{"formula": "gaseous SbCl2(NMe2)", "case": "name: dichloro(dimethylamido)antimony", "xc": "G0W0@ωB97X-D3(BJ)//ωB97X-D3(BJ)", "remark": "not checked against measurements", "binding energy of the occupied level numbered 8 from the HOMO, degenerate sets counted once [eV]": 13.6, "binding energy of the occupied level numbered 9 from the HOMO, degenerate sets counted once [eV]": 14.4, "binding energy of the occupied level numbered 10 from the HOMO, degenerate sets counted once [eV]": 15.6, "binding energy of the occupied level numbered 11 from the HOMO, degenerate sets counted once [eV]": 15.9, "binding energy of the occupied level numbered 12 from the HOMO, degenerate sets counted once [eV]": 18.1, "binding energy of the occupied level numbered 13 from the HOMO, degenerate sets counted once [eV]": 20.9}
{"formula": "gaseous Sb(CF3)Cl2", "case": "name: dichloro(trifluoromethyl)antimony", "xc": "G0W0@ωB97X-D3(BJ)//ωB97X-D3(BJ)", "remark": "not checked against measurements", "binding energy of the occupied level numbered 8 from the HOMO, degenerate sets counted once [eV]": 15.4, "binding energy of the occupied level numbered 9 from the HOMO, degenerate sets counted once [eV]": 16.0, "binding energy of the occupied level numbered 10 from the HOMO, degenerate sets counted once [eV]": 17.0, "binding energy of the occupied level numbered 11 from the HOMO, degenerate sets counted once [eV]": 17.8, "binding energy of the occupied level numbered 12 from the HOMO, degenerate sets counted once [eV]": 20.2, "binding energy of the occupied level numbered 13 from the HOMO, degenerate sets counted once [eV]": 20.3}
{"formula": "gaseous SnMeBr3", "case": "name: tribromo(methyl)tin", "xc": "G0W0@ωB97X-D3(BJ)//ωB97X-D3(BJ)", "remark": "not checked against measurements", "binding energy of the occupied level numbered 8 from the HOMO, degenerate sets counted once [eV]": 24.1, "binding energy of the occupied level numbered 9 from the HOMO, degenerate sets counted once [eV]": 24.7}
{"formula": "gaseous SnMe3(NEt2)", "case": "name: (diethylamido)trimethyltin", "xc": "G0W0@ωB97X-D3(BJ)//ωB97X-D3(BJ)", "remark": "not checked against measurements", "binding energy of the occupied level numbered 8 from the HOMO, degenerate sets counted once [eV]": 13.8, "binding energy of the occupied level numbered 9 from the HOMO, degenerate sets counted once [eV]": 14.1, "binding energy of the occupied level numbered 10 from the HOMO, degenerate sets counted once [eV]": 14.7, "binding energy of the occupied level numbered 11 from the HOMO, degenerate sets counted once [eV]": 15.4, "binding energy of the occupied level numbered 12 from the HOMO, degenerate sets counted once [eV]": 15.6, "binding energy of the occupied level numbered 13 from the HOMO, degenerate sets counted once [eV]": 16.1}
{"formula": "gaseous GaCl3(py)", "case": "name: trichloro(pyridine)gallium", "xc": "G0W0@ωB97X-D3(BJ)//ωB97X-D3(BJ)", "remark": "not checked against measurements", "binding energy of the occupied level numbered 8 from the HOMO, degenerate sets counted once [eV]": 14.5, "binding energy of the occupied level numbered 9 from the HOMO, degenerate sets counted once [eV]": 14.8, "binding energy of the occupied level numbered 10 from the HOMO, degenerate sets counted once [eV]": 15.4, "binding energy of the occupied level numbered 11 from the HOMO, degenerate sets counted once [eV]": 16.4, "binding energy of the occupied level numbered 12 from the HOMO, degenerate sets counted once [eV]": 17.5, "binding energy of the occupied level numbered 13 from the HOMO, degenerate sets counted once [eV]": 17.7}
{"formula": "gaseous AlHEt2", "case": "name: diethylhydridoaluminium", "xc": "G0W0@ωB97X-D3(BJ)//ωB97X-D3(BJ)", "remark": "not checked against measurements", "binding energy of the occupied level numbered 8 from the HOMO, degenerate sets counted once [eV]": 14.9, "binding energy of the occupied level numbered 9 from the HOMO, degenerate sets counted once [eV]": 15.1, "binding energy of the occupied level numbered 10 from the HOMO, degenerate sets counted once [eV]": 20.0, "binding energy of the occupied level numbered 11 from the HOMO, degenerate sets counted once [eV]": 23.8}
{"formula": "gaseous [InI3]2", "case": "name: indium triiodide dimer", "xc": "G0W0@ωB97X-D3(BJ)//ωB97X-D3(BJ)", "remark": "not checked against measurements", "binding energy of the occupied level numbered 8 from the HOMO, degenerate sets counted once [eV]": 11.9, "binding energy of the occupied level numbered 9 from the HOMO, degenerate sets counted once [eV]": 14.4, "binding energy of the occupied level numbered 10 from the HOMO, degenerate sets counted once [eV]": 20.9, "binding energy of the occupied level numbered 11 from the HOMO, degenerate sets counted once [eV]": 21.0, "binding energy of the occupied level numbered 12 from the HOMO, degenerate sets counted once [eV]": 21.6, "binding energy of the occupied level numbered 13 from the HOMO, degenerate sets counted once [eV]": 22.4}
{"formula": "gaseous SnI2", "case": "name: tin diiodide", "xc": "G0W0@ωB97X-D3(BJ)//ωB97X-D3(BJ)", "remark": "not checked against measurements", "binding energy of the occupied level numbered 8 from the HOMO, degenerate sets counted once [eV]": 20.7, "binding energy of the occupied level numbered 9 from the HOMO, degenerate sets counted once [eV]": 21.3}
{"formula": "gaseous Sn(iPr)(NMe2)3", "case": "name: tris(dimethylamido)(isopropyl)tin", "xc": "G0W0@ωB97X-D3(BJ)//ωB97X-D3(BJ)", "remark": "not checked against measurements", "binding energy of the occupied level numbered 8 from the HOMO, degenerate sets counted once [eV]": 12.8, "binding energy of the occupied level numbered 9 from the HOMO, degenerate sets counted once [eV]": 13.3, "binding energy of the occupied level numbered 10 from the HOMO, degenerate sets counted once [eV]": 13.6, "binding energy of the occupied level numbered 11 from the HOMO, degenerate sets counted once [eV]": 14.0, "binding energy of the occupied level numbered 12 from the HOMO, degenerate sets counted once [eV]": 14.6, "binding energy of the occupied level numbered 13 from the HOMO, degenerate sets counted once [eV]": 14.9}